gaseous HfBr⁻, triplet, anion of: hafnium monobromide; ωB97X-D3(BJ); distance between the hafnium and bromine atoms: 2.609 Å
gaseous HfBr(NMe2)⁺, doublet, cation of: bromo(dimethylamido)hafnium; ωB97X-D3(BJ); distance between the hafnium and bromine atoms: 2.404 Å; distance between the hafnium and nitrogen atoms: 1.932 Å; bond angle ∠(Br–Hf–N): 110 deg